crystal & symmetry & theory & remark & enthalpy of formation [eV atom⁻¹] \\
\hline
InBNSb & P3m1, No. 156 & WC & doubtful: it includes the strain energy of another functional's geometry & 0.26 \\